Computed values

Crystal & Case & Method & Nearest-neighbour distance from the molecule's H to inhibitor F [Å] & z(Ru, precursor) − z(top heavy atom, undisturbed layer) [Å] & net Bader charge of the adsorbed molecule [e] \\
\hline
bare TiN(100) surface & bis(ethylcyclopentadienyl)ruthenium adsorbed on a full inhibitor layer of CF3C2H4SH (bound by CF3C2H4SH → C3H4SF3* + ½ H2; 5.6 per nm²), less one molecule per cell,, supercell area of 1.78 nm² & r²SCAN+rVV10 & 2.41 & 2.3 & 0.23 \\